According to LDA, MoAu3 [I4/mmm] has a density of states within about 0.2 eV of the Fermi level of 0.953 states/eV per atom, a mean Fermi velocity of 2.294 10⁵ m/s, a spin polarisation near the Fermi level of 31.56 % and a largest spin moment on one atom of 0.735 μB.
According to OFR2, monoclinic Nb2Ru2C3 [C2/m] (+2% equibiaxial strain in (010)) has a density of states within about 0.2 eV of the Fermi level of 0.406 states/eV per atom.
According to r²SCAN, trigonal Al2Fe3Si [P-3m1] has a density of states within about 0.2 eV of the Fermi level of 0.764 states/eV per atom, a spin polarisation near the Fermi level of -65.64 % and a largest spin moment on one atom of 0.683 μB.
According to r2SCAN+rVV10, monoclinic V2FeTeSe5 [Cm] (keeping the FeV2TeS5 lattice) has a density of states within about 0.2 eV of the Fermi level of 0.240 states/eV per atom, a spin polarisation near the Fermi level of -8.15 % and a largest spin moment on one atom of 2.616 μB.